DFT-PBE predicts that a sheet of HfTe5 (+1.5% biaxial strain in its plane) (remark: doubtful: the k-points may have missed a band edge, or a crossing of bands) has a conduction band minimum below the vacuum level of 4.40 eV.